First-principles data

zinc-blende InP [F-43m], S on P's site, charge +1 by PBEsol => S–In interatomic distance (4 closest In neighbours) 2.65 Å, S–In bond-stretching force constant (4 nearest In neighbours) 2.7 eV/Å²